Calculated properties

formula; space group; measured; method; result
PbFCl-type PbFI; -; a = 4.235, c = 8.81 Å (PbFCl type); DFT (PBEsol); "ρ_calc 7.464 g/cm³; mean nearest-neighbor separation 2.803 angstrom; unit-cell parameter a 4.157 angstrom; unit-cell parameter c 9.091 angstrom; mean distance d_avg of the 13 nearest atoms from the I site 3.759 angstrom"
tetragonal ordered Hf₀.₅Zr₀.₅SiO₄; No. 119; -; DFT (PBEsol); "ρ_calc 5.811 g/cm³; mean nearest-neighbor separation 1.713 angstrom; unit-cell parameter a 6.590 angstrom; unit-cell parameter c 5.973 angstrom; mean nearest-neighbour (NN) distance of hafnium for a coordination number of 8 2.179 angstrom; mean nearest-neighbour (NN) distance of zirconium for a coordination number of 8 2.194 angstrom"